According to PBEsol on r²SCAN+rVV10 geometries, a perovskite SrZrO3 supercell of 8 formula units with 2 Zr replaced by In and 1 O removed (lowest-energy configuration found, zero stress, space group Pm, pseudocubic axes with a ≤ b ≤ c) (remark: not checked against measurements) has an average strontium Born charge along a of 2.50 e, a mean Born charge of strontium in the b direction of 2.46 e, an average c-axis Born charge of strontium of 2.48 e, an average zirconium Born charge along a of 5.90 e, a mean Born charge of zirconium in the b direction of 5.77 e and an average c-axis Born charge of zirconium of 5.73 e. At the PBEsol on r²SCAN+rVV10 geometries level, Ba-doped Sr5Ti4O13 (Ruddlesden-Popper phase, 4 Sr replaced per 2 formula units) (lowest arrangement found, stress-free, space group Fmm2, the ideal Ruddlesden-Popper cell's axes a ≤ b) (remark: not checked against measurements) shows an average strontium Born charge along a of 2.43 e, a mean Born charge of strontium in the b direction of 2.43 e, an average c-axis Born charge of strontium of 2.92 e, an average barium Born charge along a of 2.82 e, a mean Born charge of barium in the b direction of 2.82 e and an average c-axis Born charge of barium of 2.45 e. At the PBEsol on r²SCAN+rVV10 geometries level, a perovskite SrHfO3 supercell of 8 formula units with 2 Hf replaced by Er and 1 O removed (lowest-energy configuration found, zero stress, space group Pm, pseudocubic axes with a ≤ b ≤ c) (remark: not checked against measurements) shows an average strontium Born charge along a of 2.52 e, a mean Born charge of strontium in the b direction of 2.45 e, an average c-axis Born charge of strontium of 2.48 e, an average hafnium Born charge along a of 5.68 e, a mean Born charge of hafnium in the b direction of 5.53 e and an average c-axis Born charge of hafnium of 5.47 e.